Task: estimate the PBEsol on HSE06 geometries result for Ga_Zr in monoclinic ZrO2 (P21/c) (charge 0, spin 1/2, about C1 symmetry, nucleus: Zr with 7 O at 2.03 to 2.28 Å, 2.28 Å from the atom with the most spin) (remark: a lower, rearranged state exists; the sign means little, as η is near 1).
Answer: ⁹¹Zr quadrupole coupling constant CQ -20.9 MHz

Q: What does PBEsol on HSE06 geometries give for Sr on Hf's site next to W on Hf's site in HfZrO4 (Pc) (polar orthorhombic phase, Hf and Zr in alternate (001) planes, charge -2, spin 1, about C1 symmetry, nucleus: Zr with 7 O at 2.04 to 2.25 Å, 3.43 Å from the atom with the most spin) (remark: not checked against measurements)?
A: The ⁹¹Zr quadrupole coupling constant CQ is 18.9 MHz.